Computed values

PBEsol predicts that a Cu dopant on a Co site in tetragonal AlCo2Ta (space group P4/mmm, tetragonal) (6.25% Cu) has an a-axis lattice constant of 2.775 Å, a cell parameter along the c axis of 6.511 Å, a mean distance between the dopant and its 13 nearest neighbours of 2.670 Å and a volumetric strain based on volume per atom of 0.496 %.
GFN1-xTB (tight binding) predicts that trigonal Mo2WTaSe8 (space group P3m1, trigonal) has a mean density of states in a window of roughly ±0.4 eV centred on EF of 0.287 states/eV per atom.
PET-OMAD-S (machine-learned potential) predicts that hexagonal Ba2RbPCl2 (space group P-6m2, hexagonal) (remark: without LO-TO splitting) has a top zone-centre optical mode of 276 cm⁻¹.
r2SCAN gives a (11-20)-oriented rhombohedral ordered InP0.6Sb0.4 surface (space group R3m, rhombohedral) (8.7 Å film) an electron affinity χ of 3.82 eV.